| Formula | Space group | Method | Volume per atom [Å³ per atom] |
|---|---|---|---|
| YV3O9 | #15 | DFT (r2SCAN) | 18 |